Rh5Al, (101)-oriented slab, ~11 Å thick ({331} of the parent cubic lattice), outermost Rh replaced by Ir
functional: PBEsol
work function: 4.95 eV

ordered Cd0.125Zn0.875O (space group P3m1, no. 156), cadmium-site gallium, 1 out of 4
functional: HLE16
computed gap between filled and empty levels: 0.000 eV